Simulation summary

Q: What does r²SCAN give for Te0.53Sb0.42Ge0.05 glass (remark: a learned potential made the glass)?
A: The static dielectric constant is 36.2.

Q: What does r²SCAN give for aluminum zirconium oxynitride glass (Al0.64Zr0.36O0.738N0.628) (remark: a learned potential made the glass)?
A: The static dielectric constant is 15.8.

Task: estimate the r²SCAN result for Sn0.65Al0.26Mg0.09Ox glass (remark: a learned potential made the glass).
Answer: static dielectric constant 13.5

Q: What does r²SCAN give for Al0.89Hf0.11Ox glass (remark: a learned potential made the glass)?
A: The static dielectric constant is 9.06.

Task: estimate the r²SCAN result for As0.38Te0.37Ge0.25 glass (remark: a learned potential made the glass).
Answer: static dielectric constant 20.3

Task: estimate the r²SCAN result for Al0.65Si0.35Ox glass (remark: a learned potential made the glass).
Answer: static dielectric constant 6.87

Task: estimate the r²SCAN result for amorphous Hf83Zr17 oxide (remark: a learned potential made the glass).
Answer: static dielectric constant 19.5

Task: estimate the r²SCAN result for amorphous Ge82Hf18 oxide (remark: a learned potential made the glass).
Answer: static dielectric constant 8.09